* SnGa2Pd3Sr3 (space group Cm): DFT-HSE06 (remark: doubtful: it includes the strain energy of another functional's geometry) energy relative to the ordered Amm2 structure -7.892 meV atom⁻¹
* In3AgAu2Y2Ca (space group Cm): DFT-HSE06 (remark: doubtful: it includes the strain energy of another functional's geometry) energy relative to the ordered Amm2 structure -4.349 meV atom⁻¹
* PtSrSbAs (space group P21/m): PET-OMAD-S (machine-learned potential) energy relative to the ordered Amm2 structure 6.714 meV atom⁻¹
* ordered In0.75Ga0.25P0.5As0.5 (space group Cmm2): PET-MAD-S 1.6+D3(BJ) (machine-learned potential) energy relative to the ordered Amm2 structure -8.096 meV atom⁻¹
* CrMo2WC4 (space group Imm2), ordering with Imm2 symmetry, 44% of pairs unlike: MACE-MPA-0 (machine-learned potential) energy relative to the ordered Amm2 structure -0.075 meV atom⁻¹
* ordered Hf0.5Zr1.5MoSi2 (space group Immm): DFT-HSE06 (remark: doubtful: it includes the strain energy of another functional's geometry) energy relative to the ordered Amm2 structure 0.219 meV atom⁻¹
* Cd2Hg2SeTe3 (space group Cm): TM (remark: doubtful: it includes the strain energy of another functional's geometry) energy relative to the ordered Amm2 structure -0.520 meV atom⁻¹
* ordered Ga0.25Al0.75P0.5As0.5 (space group C2): SevenNet-l3i5 (machine-learned potential) energy relative to the ordered Amm2 structure 0.294 meV atom⁻¹